Computed values

Crystal & System & Theory & Remark & Result \\
\hline
bond scission of adsorbed CH₃C(O)₂CHC(CH₃)O that gives CH₃C(O)₂CHC(CH₂)O* and H* on ruthenium (10-11) & - & harmonic transition-state theory on rev-vdW-DF2 & this method missed its lab check on barriers & log10 of the forward rate constant in s⁻¹ (200 °C) 11.3; log10 of the forward rate constant in s⁻¹ (300 °C) 11.6; log10 of the forward rate constant in s⁻¹ (400 °C) 11.9; log10 of the backward rate constant in s⁻¹ (300 °C, per site at unit coverages) 6.4 \\
bond scission of adsorbed MoHF₄ that gives MoF₄* and H* on molybdenum (110) & - & harmonic transition-state theory on RPBE//rev-vdW-DF2 & - & log10 of the forward rate constant in s⁻¹ (200 °C) 12.2; log10 of the forward rate constant in s⁻¹ (300 °C) 12.2; log10 of the forward rate constant in s⁻¹ (400 °C) 12.3; log10 of the backward rate constant in s⁻¹ (300 °C, per site at unit coverages) 8.9 \\
reaction Rh(hfac)* + H* → Rh* + Hhfac* on Rh(211) & Hhfac: hexafluoroacetylacetone (enol), hfac: hexafluoroacetylacetonate & harmonic transition-state theory on optB88-vdW//rev-vdW-DF2 & the same calculation in rev-vdW-DF2 missed its lab check on barriers; the saddle is only one stage's, and another may be higher; DFT didn't follow the whole path & log10 of the forward rate constant in s⁻¹ (200 °C, per site at unit coverages) 2.9; log10 of the forward rate constant in s⁻¹ (300 °C, per site at unit coverages) 4.8; log10 of the forward rate constant in s⁻¹ (400 °C, per site at unit coverages) 6.1; log10 of the backward rate constant in s⁻¹ (300 °C, per site at unit coverages) 7.9 \\
CH₄* → CH₃* + H* on Al/Ir-terminated IrAl(110) & - & harmonic transition-state theory on rev-vdW-DF2 & this method missed its lab check on barriers & log10 of the forward rate constant in s⁻¹ (200 °C) 4.8; log10 of the forward rate constant in s⁻¹ (300 °C) 5.8; log10 of the forward rate constant in s⁻¹ (400 °C) 6.5; log10 of the backward rate constant in s⁻¹ (300 °C, per site at unit coverages) 5.8; log10 of the reaction probability per collision from the gas (300 °C) -5.8 \\
reaction Ir(Me-amd)(CO)2* + O* → Ir(Me-amd)(CO)* + CO2* on Ir(111) & Me-amd: N,N'-dimethylacetamidinate & harmonic transition-state theory on optB88-vdW//rev-vdW-DF2 & the same calculation in rev-vdW-DF2 missed its lab check on barriers & log10 of the forward rate constant in s⁻¹ (200 °C, per site at unit coverages) -3.4; log10 of the forward rate constant in s⁻¹ (300 °C, per site at unit coverages) -0.7; log10 of the forward rate constant in s⁻¹ (400 °C, per site at unit coverages) 1.2; log10 of the backward rate constant in s⁻¹ (300 °C, per site at unit coverages) 3.1 \\
CH₂CHCHCH₂_ads → CH₂CHCHCH_ads + H_ads on silicon-terminated TiSi₂(111) with the C54 structure & - & harmonic transition-state theory on rev-vdW-DF2 & this method missed its lab check on barriers & log10 of the forward rate constant in s⁻¹ (200 °C) 3.6; log10 of the forward rate constant in s⁻¹ (300 °C) 5.2; log10 of the forward rate constant in s⁻¹ (400 °C) 6.3; log10 of the reaction probability per collision from the gas (300 °C) -2.5 \\
the reaction W(OH)Cl4* → WCl4* + OH* on W(110) & - & harmonic transition-state theory on rev-vdW-DF2 & this method missed its lab check on barriers & log10 of the forward rate constant in s⁻¹ (200 °C) 11.6; log10 of the forward rate constant in s⁻¹ (300 °C) 11.8; log10 of the forward rate constant in s⁻¹ (400 °C) 12.0; log10 of the backward rate constant in s⁻¹ (300 °C, per site at unit coverages) 6.7 \\